First-principles data

| crystal | space group | case | lab value | theory | electron affinity [eV] |
|---|---|---|---|---|---|
| orthorhombic Si3GeSn2 | Imm2, No. 44 | (100) surface, 8.2 Å thick hydrogen-passivated film | - | HSE06 | 3.31 |
| orthorhombic Al3B2P5 | Imm2, No. 44 | (100) surface, 3.6-Å-thick slab | - | PBEsol | 4.25 |
| tetradymite-type Sb2SeTe2 | - | sheet, number of layers: 1 | - | PBE+D3(BJ) | 4.19 |
| monoclinic Ga2Al2N3As | Cm, No. 8 | (010) surface, 6.8-Å-thick slab | - | PBE | 3.82 |
| SnGeO4 | P21/c | (001) surface, 7.4 Å film | - | HSE06@PBE | 6.36 |
| lonsdaleite-type tin | - | (0001) surface, 7.6 Å thick hydrogen-passivated film | - | PBEsol | 4.43 |
| monoclinic GeSi2N4 | P21/m, No. 11 | (010) surface, 4.5-Å-thick slab | - | PBE | 5.31 |
| orthorhombic thallium iodide | - | sheet, 4 ML | TlI (Cmcm): electron affinity 3 eV (p-type) | r2SCAN+rVV10 | 2.80 |
| trigonal Ge5Si | P3m1, No. 156 | (11-20) surface, 6.1 Å thick hydrogen-passivated film | - | LDA | 3.51 |
| trigonal Cu2InAlO4 | P-3m1, No. 164 | (11-20) surface, 4.6-Å-thick slab | - | PBEsol+U | 4.23 |
| orthorhombic Sc3In2N5 | Immm, No. 71 | (010) surface, 9.1-Å-thick slab | - | r2SCAN | 2.41 |
| trigonal MgZn3O4 | P3m1, No. 156 | (11-20) surface, 6.5-Å-thick slab | - | HSE06@PBE | 3.85 |